Calculated properties

[r2SCAN meta-GGA] tetragonal CuAu₃Al₂ [P4mm]: net magnetic moment = 0.00 μB/atom
[r2SCAN meta-GGA] trigonal Ni₁₅Au₆Si [P3] (remark: the magnetic order is undecided): net magnetic moment = 0.43 μB/atom